* α-cristobalite SiO2(101) surface with 4.9 single silanol groups per nm², intact adsorbed Si(OEt)4, adsorption density 0.61 nm⁻²: r2SCAN on r2SCAN+rVV10 geometries shift of the vacuum level by the adsorbate (relative to the adsorbate-free surface) -0.94 eV
* appearance of Cl⁺ from gaseous SiCl2BrI under electron impact (co-products: SiClBrI + 2 e⁻): PBE0-D3(BJ)//ωB97X-D3(BJ) (remark: not checked against measurements) thermochemical threshold energy at 0 K 17.34 eV
* amorphous Ga-Zn mixed oxide with a molar Ga-to-Zn ratio of 5:1, Ga atom (bonded to 5 O; 3.98 Å from the defect) at an O vacancy holding one H (charge -1; as H on metal; the missing O was bonded to 3 Ga; nearest metals Ga at 1.5 Å, Ga at 1.7 Å, Ga at 2.1 Å, Ga at 3.2 Å and Ga at 3.4 Å): r2SCAN meta-GGA (remark: not checked against measurements; a learned potential made the glass; metals trap two of the electrons, and in HSE06 such forms are almost never as stable as charge +1; without the cell's charged background, about 0.2 eV higher per unit of positive charge; with the core hole its sign may differ) initial-state Ga 1s binding-energy shift (relative to its element's mean in the defect-free film) -0.21 eV, initial-state Ga 1s binding-energy shift (relative to the same atom without the defect) -0.30 eV
* gas-phase dissociative ionization e⁻ + InH3(OMe2) → InH3 + Me2O⁺ + 2 e⁻: CCSD(T)//ωB97X-D3(BJ) (remark: not checked against measurements) thermochemical threshold energy at 0 K 10.54 eV